Calculated properties

Within PET-OMat-S (machine-learned potential), KAg3ZrSe4 in P-43m is found to have a volume of 31 Å³/atom.
Within DFT (r2SCAN), Rh2RuZrB in P4/mmm is found to have a resistivity from phonons at 300 K (in the basal plane) of 46.17 μΩ cm, a resistivity from phonons at 300 K (along c) of 25.56 μΩ cm, an electron-phonon coupling constant λ of 0.534 and an electrons' mean free path at 300 K of 5.073 nm.
SnPb2S2Te in P-3m1 (P = 6 GPa) was studied in MACE-MPA-0 (machine-learned potential), where its volume equals 26 Å³/atom.
AgGaSeTe in I212121 was studied in DFT (r2SCAN) (remark: without LO-TO splitting), where its highest zone-center phonon equals 225 cm-1.
Ti2ZrLuP2 in I4mm ((001) in-plane biaxial strain of -1.5%) was studied in r²SCAN+D3(BJ), where its density of states within about 0.2 eV of the Fermi level equals 0.627 states/eV per atom, its energy relative to the unstrained cell equals 7.446 meV/atom and its mean in-plane stress, positive in tension equals -4.849 GPa.
Within hybrid DFT (HSE06), GaSc6N7 in I4/mmm is found to have a density of 4.687 g/cm³, a mean distance to the nearest neighbour of 2.189 Å, a lattice constant a of 3.159 Å, a lattice constant c of 31.07 Å and a mean distance from the Ga site to its 6 nearest neighbours of 2.200 Å.
Within BLYP, Ag2Pb2Se3 in C2/m (remark: doubtful: it relaxed to a cell whose proportions differ from the given one's by over 8%) is found to have a volume of 32 Å³/atom.
Nb3HfS6 in R-3 was studied in hybrid DFT (HSE06), where its volume equals 21 Å³/atom.